When monoclinic Sc4NbTe4 (scandium niobium telluride) (space group C2/m) (with the lattice vectors of Sc4SbTe4) is calculated with GGA-PBEsol, the density of states within about 0.2 eV of the Fermi energy is 0.612 states/eV per atom.